First-principles data

crystal & space group & case & theory & remark & energy of substitution [eV] \\
\hline
Ti₅Ge₃ & P6₃/mcm & W substitutional on Ti (8-fold site), on 1 of 20 sublattice sites & GGA-PBEsol & - & 1.0 \\
CaYPd₄In₂ & P6̄m2 & Ba substitutional on Ca, on 1 of 4 sublattice sites & GGA-PBEsol & - & 0.7 \\
Fe₆Co₃Pt₄Ni₃ & Cmmm & Ir substitutional on Co (next to 8 Fe and 4 Pt), on 1 of 6 sublattice sites & mBEEF & doubtful: it includes the strain energy of another functional's geometry & 0.3 \\
Mg₅Sc₃ & Cmmm & Nb substitutional on Sc (14-fold site), on 1 of 12 sublattice sites & GGA-PBEsol & - & 1.3 \\
Hf₄Co₇Ge₆ & Im3̄m & Zr substitutional on Hf, on 1 of 8 sublattice sites & r²SCAN & - & -0.1 \\
Y2Sc2CSb2 & I4/mmm & Bi substituting for Sb, 1 in 10 & HSE & - & 0.6 \\
ordered ReS₁.₅Te₀.₅ & P1̄ & I substitutional on S (site 2 of 3), on 1 of 18 sublattice sites & r2SCAN+D3(BJ) & - & 2.4 \\
ordered CaMg₀.₅Zn₁.₅ & P6₃/mmc & Cu substitutional on Mg, on 1 of 6 sublattice sites & PET-MAD-S 1.6 (machine-learned potential) & - & 0.0 \\
Al₂Ti₂GeO₉ & C2/m & P substitutional on O (site 3 of 7), on 1 of 18 sublattice sites & HSE & - & 4.6 \\
Hg3Zn2Te5 & Cm & Ga substituting for Zn, 1 in 6 & HSE & doubtful & 1.2 \\
ordered AgTe₀.₅SSe₀.₅ & Cc & Po substitutional on Te, on 1 of 8 sublattice sites & GGA-PBEsol & - & 0.0 \\
Mg₄Rh₇As₆ & Im3̄m & Cu substitutional on Mg, on 1 of 8 sublattice sites & r²SCAN & - & 1.8 \\
YAP (yttrium orthoaluminate) & - & Sn substitutional on Y, on 1 of 8 sublattice sites & GGA-PBEsol & - & 6.9 \\
magnesium indium oxide & Imma & Ag substitutional on Mg, on 1 of 4 sublattice sites & MACE-MPA-0 (machine-learned potential) & - & 5.9 \\
PdIn & P6/mmm & Mg substitutional on In (site 2 of 2), on 1 of 18 sublattice sites & r²SCAN & doubtful & 0.0 \\
Mn₂FeGaC & P2/m & B substitutional on C, on 1 of 6 sublattice sites & PET-OMat-S (machine-learned potential) & - & 0.3 \\
CaV₂O₅ & P2₁/m & Cl substitutional on O (next to 3 V), on 1 of 20 sublattice sites & GGA-PBEsol & doubtful: it relaxed to a cell whose proportions differ from the given one's by over 8% & 4.1 \\
TiZrCN & R3m & O substituting for N, 1 in 7 & GGA-PBEsol & - & -1.9 \\
Bi₂Ge₃O₉ & P6₃/m & Sc substitutional on Bi, on 1 of 4 sublattice sites & MACE-MPA-0 (machine-learned potential) & - & -4.5 \\
SrSc₂Te₄ & P2₁/m & Y substitutional on Sr, on 1 of 4 sublattice sites & BEEF-vdW & doubtful: it includes the strain energy of another functional's geometry & 0.7 \\
monoclinic indium germanate & - & Pd substitutional on Ge, on 1 of 6 sublattice sites & optB88-vdW & doubtful: it includes the strain energy of another functional's geometry & 5.9 \\
La₂Pd₃TiGe₄ & C222 & Cd substitutional on Pd (5-fold site), on 1 of 9 sublattice sites & GGA-PBEsol & - & 1.5 \\
α-silicon nitride & - & Cd substitutional on Si (site 2 of 2), on 1 of 12 sublattice sites & TM & doubtful: it includes the strain energy of another functional's geometry & 8.4 \\
strontium lutetium oxide & I4₁/amd & Cl substitutional on O, on 1 of 16 sublattice sites & MACE-MPA-0 (machine-learned potential) & - & 2.5 \\
MgMoN2 & P63/mmc & Be substituting for Mg, 1 in 8 & r2SCAN+D3(BJ) & - & 1.7 \\
Ca₃MgO₄ & Pmmm & Li substitutional on Mg, on 1 of 4 sublattice sites & GGA-PBEsol & - & 3.0 \\
Ca₄IrO₆ & R3̄c & Si substitutional on O, on 1 of 24 sublattice sites & r²SCAN & - & 5.1 \\
BaPdZn₂ & Cmcm & Pt substitutional on Pd, on 1 of 8 sublattice sites & GGA-PBEsol & - & -0.4 \\
Ti2RhSi2 & P4/mbm & As substituting for Si, 1 in 12 & PET-OMat-S (machine-learned potential) & - & 0.5 \\
Zr₃Ti₃Ge₂P & P6̄2m & Nb substitutional on Ti, on 1 of 9 sublattice sites & HSE & doubtful: it includes the strain energy of another functional's geometry & 0.4 \\
kotulskite (PdTe) & P63/mmc & Li substituting for Pd, 1 in 16 & r²SCAN & - & -1.0 \\
IrNi & R3̄m & Cu substitutional on Ni, on 1 of 16 sublattice sites & r²SCAN & - & 0.2 \\